DFT results

Crystal	Symmetry	Functional	Result
Sn2Zn	Fm-3m	r²SCAN	electrons per atom (filled shells, Zn 3d) 10; band centre from the Fermi level (filled shells, Zn 3d) -7.90 eV; electrons per atom (filled shells, Sn 5s) 1.7; band centre from the Fermi level (filled shells, Sn 5s) -6.97 eV; electrons per atom (filled shells, Sn 5p) 2.7; band centre from the Fermi level (filled shells, Sn 5p) -3.35 eV
HoSmNCl3	C2/m	r²SCAN+rVV10	field gradient Vzz (N) 1.77 ×10²¹ V/m²; field gradient's asymmetry (N) 0.23; quadrupole coupling size (N) 0.875 MHz; highest NQR line (N) 0.706 MHz
CoIr	I41/amd	r²SCAN	site moments (Co) 1.86 μB; site moments (Ir) 0.14 μB
LiTlNpI6	P-31c	r²SCAN+U	electrons per atom (filled shells, I 5p) 5.3; band centre from the valence band top (filled shells, I 5p) -1.43 eV
thortveitite-type indium germanate	-	r²SCAN	mean Bader charge (In) 2.05 e; mean Bader charge (Ge) 2.54 e; mean Bader charge (O) -1.31 e
Cs3Ac2NpSe6	C2/m	r²SCAN+rVV10	electron effective mass 0.54 m_e
Sn2Ca7GeN2	Cmmm	r²SCAN	absorption of a small sphere in water (400 to 700 nm) 12 μm²/μm³; absorption of a small sphere in water (700 to 1350 nm) 3.6 μm²/μm³
Au3PdSr2As4	P-4m2	r²SCAN	states at the Fermi level 0.37 per eV per atom
Al3Zn2Ba2	C2/m	r²SCAN	states at the Fermi level per eV per atom of its element (Ba 5d) 0.86; states at the Fermi level per eV per atom of its element (Zn 3d) 0.010; states at the Fermi level per eV per atom of its element (Al 3p) 0.51
La8P4Se3	C2/m	r²SCAN+rVV10	formation energy -1.91 eV/atom
RhRuPuLi	F-43m	r²SCAN	states at the Fermi level 0.86 per eV per atom
Pa2AgCeO8	F222	r²SCAN	energy above hull 19 meV/atom; cohesive energy 6.71 eV/atom; density 8.81 g/cm³; formation energy with spin-orbit coupling -3.199 eV/atom
Ti2AlGe3	Amm2	r²SCAN	states at the Fermi level 0.30 per eV per atom
Mn6O11F	P1	r²SCAN+U	energy above hull 30 meV/atom; density 5.08 g/cm³
Cs7Ca4N45	P-1	r²SCAN + spin-orbit coupling	valence spin splitting 0.00 meV; valence spin splitting coefficient α 0.00 eV Å; conduction spin splitting 0.00 meV; conduction spin splitting coefficient α 0.00 eV Å
ThCuLiSe3	Cmcm	r²SCAN + spin-orbit coupling	r2SCAN gap with the coupling 1.67 eV